First-principles data

We ran PBE on Bi2LiKO6 (R3) (remark: doubtful: the gap is so narrow that the bands may be inverted) and found that its average electron effective mass is 0.91 mₑ.
We ran PBE on VN (P4/nmm) and found that its density of states at the Fermi level is 0.779 states/eV per atom and its mean carrier speed at the Fermi energy is 4.476 10⁵ m/s.
We ran r2SCAN on Sc5GaN6 (C2/m) and found that its average electron effective mass is 0.28 mₑ.
We ran PBE on SnGe2Te3 (P1) (P1 atomic arrangement with 50% mixed pairs) and found that its volume per atom is 29.9 Å^3/atom.
We ran PBEsol on CuPt-type GaInAs2 and found that its lowest zone-center optical phonon frequency (negative if imaginary) is 45.66 cm-1.
We ran LDA on ZnCdSSe (P3m1) (ε_biax = -1.5% in the (11-20) plane) and found that its volume per atom is 22.5 Å^3/atom.
We ran EAM (force field) on Al2Pb (P-3m1) and found that its incompressibility is 59 GPa.
We ran PBE on cubic SrTiO3 (Pm-3m) (remark: doubtful) and found that its directionally averaged hole effective mass (harmonic mean) is 1.121 mₑ.
When Ni2CoFe3 (C2/m) (ε_biax = +3% in the (001) plane) is calculated with SevenNet-0 (machine-learned potential), the E(ε) − E(0) is 10.06 meV/atom and the average in-plane stress (tensile positive) is 4.600 GPa.
When ErNbMo4 (F-43m) is calculated with PBEsol, the calculated VBM–CBM gap is 0.00 eV.
We ran PET-OMAD-S (machine-learned potential) on HfZr2CN2 (C2) (C2 order with 56% unlike pairs) and found that its incompressibility is 235 GPa.
When AlGaInP3 (P3m1) (ε_biax = -2% in the (0001) plane) is calculated with PBE (remark: doubtful: it includes the strain energy of another functional's geometry), the E(ε) − E(0) is 24.93 meV/atom.
When Bi2Ru2Ba (I4/mmm) is calculated with PBE, the formation energy is -0.07 eV per atom.
When Ba3PtCrO6 (C2/c) is calculated with PBE+U, the unit-cell parameter a is 9.810 Å, the lattice parameter b is 10.27 Å, the lattice parameter c is 7.078 Å and the ∠(a, c) of the conventional cell is 93.10 degrees.
We ran PBEsol on GaInNAs (P3m1) and found that its formation energy is -0.04 eV per atom.
When CoFeMn2 (Pmm2) (+2% axial strain in the [001] direction) is calculated with PBE (remark: doubtful), the unit-cell parameter a is 2.454 Å, the lattice parameter b is 3.911 Å, the lattice parameter c is 4.389 Å, the ρ is 8.858 g/cc, the mean nearest-neighbour (NN) spacing is 2.422 Å and the shortest Mn–neighbor distance in the first coordination shell is 2.421 Å.
When Mo7W (P2/m) is calculated with LDA, the shortest W–neighbor distance in the first coordination shell is 2.700 Å and the maximum first-shell W–neighbour separation r_max is 2.707 Å.
When KHTa2O6 (R3) is calculated with vdW-DF (remark: doubtful: it includes the strain energy of another functional's geometry), the formation energy is -2.45 eV per atom.
When AuInO (Cmme) (under 6 GPa) is calculated with PBE+D3, the volume per atom is 18.1 Å^3/atom.
We ran PBE on a 2D slab of InI and found that its E_vac − E_VBM is 4.88 eV.
When AlGaInN3 (Imm2) is calculated with PBE, the unit-cell parameter a is 3.070 Å, the lattice parameter b is 4.406 Å, the lattice parameter c is 9.330 Å, the ρ is 6.672 g/cc and the mean nearest-neighbour (NN) spacing is 2.088 Å.
When TaLaO4 (P-4m2) is calculated with BLYP (remark: doubtful: it includes the strain energy of another functional's geometry), the formation energy is -3.04 eV per atom.
We ran PET-OMat-S (machine-learned potential) on Heusler InCo2Fe (under 9 GPa) and found that its lowest zone-center optical phonon frequency (negative if imaginary) is 193.1 cm-1.
We ran PBE on Co3Mo (P-6m2) (using the MoRu3 cell parameters) and found that its mean density of states in a window of roughly ±0.2 eV centred on E_F is 1.295 states/eV per atom, its mean carrier speed at the Fermi energy is 2.659 10⁵ m/s, its spin polarization around the Fermi energy is -49.82 % and its highest spin moment of any atom is 1.922 μB.
We ran PBEsol on Mo2HfN3 (C2/m) (ε_biax = +2.4% in the (010) plane) and found that its volume per atom is 10.7 Å^3/atom.
When zincblende BiIn is calculated with PBEsol, the arithmetic mean of the Voigt and Reuss shear moduli is 13.98 GPa and the Young's modulus E in the Hill approximation is 37.10 GPa.
When Ga8Se7S (P3m1) (ε_biax = -2.4% in the (0001) plane) is calculated with PBE+D3(BJ) (remark: doubtful), the E(ε) − E(0) is 10.86 meV/atom.
We ran PBEsol on SnS (Pnma) (ε_biax = -1.5% in the (100) plane) and found that its maximum first-shell S–neighbour separation r_max is 2.674 Å and its relative change in the (100) interplanar spacing is 0.937 %.
We ran r2SCAN on spinel Rh2CoO4 and found that its net magnetization is 0.00 μB/atom.
We ran PBE+D3(BJ) on enargite Cu3AsS4 (ε_biax = +1% in the (001) plane) and found that its E(ε) − E(0) is 1.735 meV/atom and its average in-plane stress (tensile positive) is 1.560 GPa.
When MoW3Se7Te (Cm) is calculated with r2SCAN+rVV10, the calculated smallest direct gap is 1.285 eV.
We ran PET-MAD-S 1.6 (machine-learned potential) on Sc2PBr (P4/mmm) (under 12 GPa) (remark: without LO-TO splitting) and found that its top zone-centre optical mode is 268 cm-1.